Simulation summary

r2SCAN meta-GGA predicts that an O atom (bonded to 1 In, 1 Ga and 2 Zn at 1.94 to 2.21 Å) in amorphous InGaZnO₄ (a-InGaZnO₄) (defect-free, quenched sample 6) (remark: such values missed their lab check; a learned potential made the glass) has a quadrupole coupling C_Q of ¹⁷O of -3.34 MHz and a field-gradient asymmetry η of 0.74.